DFT-r2SCAN predicts that LaAgCuIn$_3$ (P-6m2, no. 187) has a density of electronic states g(E) within roughly 0.2 eV on either side of the Fermi level of 0.322 states/eV per atom, a polarization-averaged intraband plasma energy of 4.525 eV, a Drude ħω_p (ab-plane component) of 4.579 eV, a Drude plasma energy ħω_p along the c axis of 4.415 eV, an orientation-averaged ρλ product of 18.15 10⁻¹⁶ Ω m² and a resistivity–mean free path product in the basal plane of 17.34 10⁻¹⁶ Ω m².